Calculated properties

Crystal, Case, Theory, Remark, Charge state of lowest formation energy over the whole Ge band gap [e]
P_Ge at a Ge dangling-bond site backed by three Ge atoms near the Ge(001)/GeO2 interface, 0.8 Å into the Ge from interface 1, r2SCAN meta-GGA, one site in one model; shallow levels aren't counted, 0.00